Simulation summary

Crystal & Space group & System & Method & Remark & Result \\
\hline
SrAgPO4 & I-4 & on the lattice of CaAgPO4 & AM05 & - & mean clamped-ion dielectric constant 2.809; isotropically averaged refractive index n(λ → ∞) 1.676; birefringence n_∥ − n_⊥ relative to the optic axis -0.020 \\
BiSrPO6 & P312 & - & AM05 & - & mean clamped-ion dielectric constant 4.251; isotropically averaged refractive index n(λ → ∞) 2.062; birefringence n_∥ − n_⊥ relative to the optic axis -0.441 \\
W2NaK3O8 & P-3m1 & - & GGA-PBEsol & - & mean clamped-ion dielectric constant 2.703; isotropically averaged refractive index n(λ → ∞) 1.644; birefringence n_∥ − n_⊥ relative to the optic axis 0.033 \\
ordered In0.2Al0.8Sb & I-4m2 & -2.4% biaxial strain in the (001) plane & GGA-PBEsol & doubtful & mean clamped-ion dielectric constant 12.63; isotropically averaged refractive index n(λ → ∞) 3.554 \\
ZnCN2 & C2/m & - & GGA-PBEsol & - & mean clamped-ion dielectric constant 5.023; isotropically averaged refractive index n(λ → ∞) 2.241 \\
Li6TePo2 & Immm & - & GGA-PBEsol & - & mean clamped-ion dielectric constant 5.640; isotropically averaged refractive index n(λ → ∞) 2.375 \\
CuCs5Sb2 & R-3m & - & EV93 & - & mean clamped-ion dielectric constant 6.670; isotropically averaged refractive index n(λ → ∞) 2.583 \\
ZrSi2C3 & P3m1 & - & GGA-PBEsol & doubtful & mean clamped-ion dielectric constant 14.25; isotropically averaged refractive index n(λ → ∞) 3.775 \\